First-principles data

SCAN+rVV10 run on MnFe4PdNi4 (P4mm) finished: electronic density of states near the Fermi level (within about 0.4 eV) = 0.611 states/eV per atom, spin polarization near E_F = -52.33 %, largest single-site spin moment (m_max) = 3.699 μB